When NiInO3 (R3, rhombohedral) is calculated with r²SCAN, the density is 6.81 g/cm³ and the cohesive energy is 4.47 eV/atom.

We ran r²SCAN on Zr15WO9N16 (P1) and found that its volume is 13 Å³/atom.

We ran r²SCAN on RbV4O10 (Cmcm, orthorhombic) and found that its formation energy is -2.6 eV/atom.

When LaCu2Si (P63/mmc, hexagonal) is calculated with r²SCAN, the net magnetic moment is 0.1 μB/atom.

When BeSi4O9 (C2, monoclinic) is calculated with r²SCAN, the density is 2.64 g/cm³, the energy above competing phases is 17 meV/atom and the cohesive energy is 6.41 eV/atom.

We ran GGA-PBEsol on TaPtGa (F-43m) and found that its formation energy is -0.6 eV/atom.

We ran an optimally tuned hybrid (PBE-based) on Ag4TeO5 (C2/c, monoclinic) and found that its tuned share of exact exchange at short range is 41.0 % and its spread of the Wannier function that it's tuned on is 0.71 Å².

When Li3BiSn2O8 (P43212, tetragonal) is calculated with r²SCAN, the shear modulus is 53 GPa and the Young's modulus is 129 GPa.

When Zr3CoAl5 (P-3m1, trigonal) is calculated with r²SCAN, the density is 5.08 g/cm³, the energy above competing phases is -4 meV/atom, the cohesive energy is 5.00 eV/atom and the states at Fermi level is 0.50 per eV per atom.

We ran r²SCAN on Ti3B16O6N16(0001) (P-3, trigonal) and found that its ionization energy is 6.1 eV.

We ran r2SCAN+rVV10 on Hg2Ta2O7 (Fd-3m) and found that its formation energy is -2.2 eV/atom.

When KCu16Be7Si8Te31Br (Cm, monoclinic) is calculated with HSEsol, the volume is 25 Å³/atom.

We ran r²SCAN on the (111) surface of WNiB (C2/m) (no spin) and found that its surface energy is 3.1 J/m2.

When CsY2Te3 (P-6m2, hexagonal) is calculated with r2SCAN+rVV10 (remark: the magnetic order is undecided), the largest atomic moment is 0.06 μB, the magnetisation is 0.02 T, the size of the spin polarisation at Fermi level is 21 % and the lead of parallel spins over the best other order is 2 meV per magnetic atom.

When SrAu4Zn2(110) (I4/mmm, tetragonal) is calculated with r²SCAN, the surface energy is 0.7 J/m2.

We ran LDA on Ni5GeBi (I4/mmm, tetragonal) and found that its formation energy is -0.2 eV/atom.